formula; space group; system; theory; remark; energy per atom referenced to the P-4m2-ordered phase with 17% unlike pairs [meV per atom]
Ga2BiSb; P-4m2; P-4m2 order with 67% unlike pairs; HSE06; doubtful: it includes the strain energy of another functional's geometry; 0.217